DFT results

We ran r²SCAN on r²SCAN+rVV10 geometries on an I atom (bonded to Si, and to 2 Co of the surface; one of 2 alike) of intact adsorbed SiH2I2 on uncovered (0001) face of cobalt (adsorbed at a surface density of 1.19 × 10¹⁴ per cm²) (remark: at best metastable, as a reacted form is lower) and found that its Bader charge of I (ground state) is -0.38 e, its Bader charge of I (with the core hole, counting its charge) is -0.05 e and its adsorbate's gain of Bader electrons with the core hole (which overstates the charge transfer) is 0.84.
When an I interstitial defect in cubic RuAl (Pm$\bar{3}$m) (another low site, I takes a site of Al and pushes that atom out, I next to 7 Ru and 5 Al, host Al/Ru displaced off the lattice sites, 0.13 Å from the nearest ideal Al site) is calculated with r2SCAN, the Bader charge of I is -0.02 e and the Bader volume of I is 16.9 Å³.
When an I atom (bonded to Si of the surface) of reacted SiH2I2 (split into FH2ISi (with F from the slab, with no bond to the surface) and I (on Si)) on fluorine-passivated Si(100)-2×1 surface with a single F on every dimer atom (adsorbed at a surface density of 0.85 × 10¹⁴ per cm²) is calculated with r²SCAN on r²SCAN+rVV10 geometries (remark: other products may be lower), the Bader charge of I (ground state) is -0.47 e, the Bader charge of I (with the core hole, counting its charge) is 0.12 e and the adsorbate's gain of Bader electrons with the core hole (which overstates the charge transfer) is 0.37.